[DFT (r2SCAN)] amorphous In2O3, O atom (bonded to 3 In; 3.75 Å from the defect) at an O vacancy (charge +2; the missing O was bonded to 4 In; nearest metals In at 2.2 Å, In at 2.5 Å, In at 2.9 Å, In at 3.0 Å and In at 3.6 Å) (remark: not checked against measurements; a learned potential made the glass; without the cell's charged background, about 0.2 eV higher per unit of positive charge; with the core hole its sign may differ): initial-state O 1s core-level shift (CLS) from the mean O binding energy in the defect-free film = -0.06 eV, change in the atom's initial-state O 1s binding energy on introducing the defect = -0.12 eV
[scalar-relativistic r²SCAN] pair of neutral Al and K atoms in vacuum, best candidate found for the electronic ground state: relative energy E_rel of the second-lowest vs. the lowest electronic configuration found at 0.125 Å = 0.02 eV, relative energy E_rel of the second-lowest vs. the lowest electronic configuration found at 0.15 Å = 0.11 eV, relative energy E_rel of the second-lowest vs. the lowest electronic configuration found at 0.45 Å = 0.08 eV, relative energy E_rel of the second-lowest vs. the lowest electronic configuration found at 0.5 Å = 0.71 eV, relative energy E_rel of the second-lowest vs. the lowest electronic configuration found at 0.6 Å = 0.87 eV, relative energy E_rel of the second-lowest vs. the lowest electronic configuration found at 0.7 Å = 0.74 eV
[RPBE + transition-state theory with a kT/h prefactor] an N dangling bond (backed by two Si) near the interface of nitrided SiO2 on Si0.75Ge0.25(110) strained to Si, 0.3 Å into the amorphous SiO2 from interface 2, total charge 0, reaction: N-H → bare N + H in a nearby bond (remark: one path at one site in one model; the bonds that change differ from those named; not checked against measurements): base-10 logarithm of the zero-point-corrected forward rate in s⁻¹ at 125 °C = -21.8, base-10 logarithm of the zero-point-corrected forward rate in s⁻¹ at 400 °C = -7.4, log10 k_−1 (k_−1 in s⁻¹, reverse step, ZPE-corrected) at 125 °C = -15.3, log10 k_−1 (k_−1 in s⁻¹, reverse step, ZPE-corrected) at 400 °C = -3.5
[optB88-vdW//r²SCAN+rVV10] TiN(111) fully covered by F atoms sitting where the next N layer would be, reaction F* + H2 → H* + HF, slab cell with a surface area of 0.93 nm² (remark: not checked against measurements): overall reaction energy, separated reactants to separated products = 1.61 eV
[ωB97M-V//ωB97X-D3(BJ)] gaseous TeF4, name: tellurium tetrafluoride: adiabatic EA = 2.07 eV
[transition-state theory on r²SCAN+rVV10] amorphous InGaZnO4 with 6.9×10¹⁴ OH/cm², reaction aniline → NHPh* + H* (by N-H scission), 1.16 nm² periodic slab, gas held at 10 Pa (remark: this method missed its lab check on sticking probabilities; one patch of a glass that a learned potential made; the product can fall back, so it assumes a further step that takes 1 s; the slab has a lower form; with estimated vibrations): log₁₀ of the net reaction rate per surface site (s⁻¹) at 150 °C, side reactions ignored = 0.7, log₁₀ of the net reaction rate per surface site (s⁻¹) at 250 °C, side reactions ignored = -2.0, log₁₀ of the net reaction rate per surface site (s⁻¹) at 350 °C, side reactions ignored = -3.9, log₁₀ of the net reaction rate per surface site (s⁻¹) at 450 °C, side reactions ignored = -5.3
[r²SCAN+rVV10] LaF3(0001), reaction La* + 3 F* + 3 CH3OH(g) → La vacancy + La(OCH3)3(g) + 3 HF(g) at a top La atom (originally bonded to 9 F), 1.33 nm² cell (remark: this method missed its lab check on which materials etch): energy of the overall reaction per atom removed = 8.29 eV
[scalar-relativistic ωB97M-V] an isolated pair of neutral Na and Al atoms, lowest electronic state found, head-on collision, by centre-of-mass energy (remark: not checked against measurements): internuclear separation at closest approach for E = 1000 eV = 0.3447 Å, internuclear separation at closest approach for E = 3000 eV = 0.2108 Å
[ωB97M-V//ωB97X-D3(BJ)] the gas-phase dissociative ionization e⁻ + SiMe(vinyl) → Si(vinyl) + CH3⁺ + 2 e⁻ (remark: not checked against measurements): thermodynamic energy threshold E_thr at 0 K = 12.95 eV
[HSE06 on r²SCAN+rVV10 geometries] an antiparallel bilayer of PtSe2 on ZrS2 in AbC BaC stacking, sites lettered from the bottom, anions in capitals, strained to a common lattice (remark: not checked against measurements): calculated electronic band gap = 0.9 eV
[HSE06-D3(BJ)//r²SCAN+rVV10] Si0.5Ge0.5(100)-(2×1):Cl (one Cl per dimer atom), etch step (*Si)GeCl3 → *SiCl + GeCl2(g) (GeCl2 leaving; once the site has reacted with 2 HCl), starting coordination of the Ge site: 3 Cl at 2.15, 2.16, 2.16 Å + 1 Si at 2.45 Å, scissile bonds 2.16 and 2.45 Å, A_cell = 1.22 nm² (remark: not checked against measurements; includes the strain of a crowded layer; may include the relief of strain in an etched pit; one random arrangement of the alloy): reaction energy (to the adsorbed products, before desorption) = -0.16 eV
[r²SCAN+rVV10] free-standing (110) slab of polar orthorhombic (Pca21) Hf0.5Zr0.5O2 with 8 cation layers, P_s along c, interleaved Hf and Zr atomic layers, double-sided H2O adsorption, 4 per side per 37 Å² cell (remark: not checked against measurements): fraction of the bulk polar displacement present at the slab centre, along the bulk polar direction = 95 %, abs. IP polar displacement, cations vs. anions, film center = 0.274 Å, abs. OOP polar displacement, cations vs. anions, film center = 0.000 Å